Simulation summary

When Ta4SiTe4 [#55] is calculated with r2SCAN+rVV10, the DOS at the Fermi level is 0.081 per eV per atom. We ran r2SCAN+rVV10 on Cs2Au2VTe4 [#21] and found that its shortest V–Te bond length is 2.61 Å, its shortest Au–Te bond length is 2.74 Å and its shortest Cs–Te bond length is 3.81 Å. We ran r2SCAN meta-GGA on HfNb2Zn [#123] (remark: elastically unstable) and found that its elastic tensor component C11 is 151 GPa, its elastic tensor component C12 is 184 GPa, its elastic tensor component C13 is 104 GPa, its elastic tensor component C33 is 203 GPa, its elastic tensor component C44 is 72.7 GPa and its elastic tensor component C66 is 109 GPa. We ran r2SCAN meta-GGA on Zr5AgIn4 [#123] (remark: metallic, and in good metals electrons carry most of the heat) and found that its K/G is 1.99, its longitudinal sound velocity is 4.65 km/s, its vt is 2.55 km/s, its vm is 2.85 km/s, its Debye temp. is 305 K and its minimum lattice thermal conductivity κ_min is 0.70 W/(m·K). When YMn2Al5 [#139] is calculated with r2SCAN meta-GGA, the Y 4d partial density of states at the Fermi level per eV per Y atom is 0.38, the Mn 3d partial density of states at the Fermi level per eV per Mn atom is 0.53 and the Al 3p partial density of states at the Fermi level per eV per Al atom is 0.16. When VMoSi [#189] is calculated with r2SCAN meta-GGA, the DOS at the Fermi level is 0.31 per eV per atom. We ran r2SCAN meta-GGA on Ba6Sn2Ge [#189] and found that its germanium 4s occupation number per atom is 1.7, its centroid of the occupied Ge 4s PDOS (EF = 0) is -7.54 eV, its germanium 4p occupation number per atom is 4.3 and its centroid of the occupied Ge 4p PDOS (EF = 0) is -1.37 eV. We ran r2SCAN shifted to the HSE06 gap on Mg2CdZn2S5 [I-4m2] and found that its photon energy at which the direct absorption coefficient reaches 1 μm⁻¹ is 3.41 eV, its calculated onset–gap separation (E_onset − E_gap) is 0.03 eV, its photon energy at which the direct absorption coefficient reaches 10 μm⁻¹ is 4.54 eV, its α_direct at λ = 589 nm is 0.00 per μm and its ideal solar conversion efficiency of a 0.5 micron thick PV cell without phonon-assisted absorption is 1.6 %. We ran HSE06 hybrid DFT on Sc2O2(SeO3) [P21/c] and found that its calculated smallest direct gap is 5.89 eV and its calculated band gap with SOC is 5.81 eV. When DyCo2B2 [I4/mmm] is calculated with r2SCAN meta-GGA, the Dy 5d partial density of states at the Fermi level per eV per Dy atom is 0.32, the Co 3d partial density of states at the Fermi level per eV per Co atom is 0.35 and the B 2p partial density of states at the Fermi level per eV per B atom is 0.14. When Y2Ag2Te3S [Cm] is calculated with r2SCAN+rVV10, the barycentre of the filled part of the Te 5p band referenced to the valence band edge Ev is -2.77 eV, the sulfur 3p occupation number per atom is 4.8 and the barycentre of the filled part of the S 3p band referenced to the valence band edge Ev is -3.59 eV. We ran r2SCAN+U on La2MgMnO6 [#12] and found that its atomic volume is 11.7 Å^3/atom. When K2Pb2Te2S [C2/m] is calculated with r2SCAN shifted to the HSE06 gap + spin-orbit coupling, the long-wavelength index of refraction is 2.98, the optical dielectric constant is 8.89, the refractive index at 589 nm is 2.89, the Δn(λ → ∞) is 0.617, the optical anisotropy Δn (589 nm) is 0.412 and the photon energy at which the direct absorption coefficient reaches 1 μm⁻¹ is 1.11 eV. When FrNaCdS2 [#119] is calculated with r2SCAN+rVV10, the splitting of the top two valence bands is 0.07 eV. We ran r2SCAN meta-GGA on Ti6C2O3N [#12] and found that its elastic tensor component C11 is 437 GPa, its elastic tensor component C12 is 142 GPa, its elastic tensor component C13 is 152 GPa, its elastic tensor component C22 is 439 GPa, its elastic tensor component C23 is 153 GPa and its elastic tensor component C33 is 416 GPa. We ran r2SCAN+rVV10 on Tl2Cr2GeSe6 [#12] and found that its absolute value of the spin moment μS at the Cr site (SOC included) is 2.85 Bohr magnetons. When La3Zn2Al7 [#166] is calculated with r2SCAN meta-GGA, the formation energy from the elements is -0.48 eV per atom. When LaAu7Ga5 [Imm2] is calculated with r2SCAN meta-GGA, the gallium 4s occupation number per atom is 1.2, the centroid of the occupied Ga 4s PDOS (EF = 0) is -7.08 eV, the gallium 4p occupation number per atom is 2.3 and the centroid of the occupied Ga 4p PDOS (EF = 0) is -4.47 eV. We ran r2SCAN meta-GGA on CaSc2Ga3 [#123] and found that its electric field gradient Vzz at Ca is -1.05 ×10²¹ V/m², its ηQ(Ca) is 0.00, its magnitude of the Ca quadrupole coupling constant is 1.03 MHz, its highest Ca NQR frequency is 0.221 MHz, its electric field gradient Vzz at Sc is 1.22 ×10²¹ V/m² and its ηQ(Sc) is 0.00. We ran r2SCAN+U on SrMnO3 [#186] and found that its mean Sr Bader volume is 16.9 Å³, its mean Mn Bader volume is 6.5 Å³ and its mean O Bader volume is 13.2 Å³. We ran r2SCAN meta-GGA on Ca2Y3S6 [#12] and found that its elastic tensor component C46 is 12.5 GPa. When C13H12Cl3N3Zn [#2] is calculated with r2SCAN+rVV10, the mh at 2° to [100] is 12 m₀. When Ca3H5Cl [Cmcm] is calculated with r2SCAN shifted to the HSE06 gap, the long-wavelength index of refraction is 1.94, the optical dielectric constant is 3.77, the refractive index at 589 nm is 2.01, the Δn(λ → ∞) is 0.024, the optical anisotropy Δn (589 nm) is 0.032 and the Abbe no. is 18. When Fr4PdSi2O7 [#2] is calculated with r2SCAN meta-GGA, the splitting of the top two valence bands is 0.12 eV. When Zr3Ir2PdIn2Al [#38] is calculated with r2SCAN meta-GGA, the worst-axis ρ0λ is 98.6 ×10⁻¹⁶ Ω m². When Pb2Tb2O7 [#227] is calculated with r2SCAN shifted to the HSE06 gap (remark: 4f levels left out), the long-wavelength index of refraction is 2.17, the optical dielectric constant is 4.69, the refractive index at 589 nm is 2.26, the photon energy at which the direct absorption coefficient reaches 1 μm⁻¹ is 3.00 eV, the calculated onset–gap separation (E_onset − E_gap) is 0.71 eV and the photon energy at which the direct absorption coefficient reaches 10 μm⁻¹ is 3.52 eV. When Ra2AsBr [#166] is calculated with r2SCAN+rVV10 shifted to the HSE06 gap, the calculated onset–gap separation (E_onset − E_gap) is 0.09 eV, the photon energy at which the direct absorption coefficient reaches 10 μm⁻¹ is 2.36 eV, the α_direct at λ = 589 nm is 6.8 per μm and the ideal solar conversion efficiency of a 0.5 micron thick PV cell without phonon-assisted absorption is 24.2 %. When ScHfCo4 [#216] is calculated with r2SCAN meta-GGA, the volume magnetization μ0M is 0.59 T and the P(EF) is -34 %. When PbCuScS3 [#63] is calculated with HSE06 hybrid DFT, the calculated VBM–CBM gap is 2.05 eV. When Sr3ScAl2O8 [#15] is calculated with r2SCAN meta-GGA, the energy above hull (E_hull) is 60 meV atom⁻¹, the cohesion energy is 5.99 eV per atom and the crystal density is 4.22 g/cm^3. We ran HSE06 hybrid DFT on SrNi3Rh4O12 [#204] and found that its calculated single-spin-channel band gap is 0.97 eV. When C10H6N2O6Re2 [P21/m] is calculated with r2SCAN+rVV10, the shortest C–H bond length is 1.08 Å, the shortest C–O bond length is 1.15 Å, the shortest C–N bond length is 1.33 Å and the shortest Re–H bond length is 1.86 Å.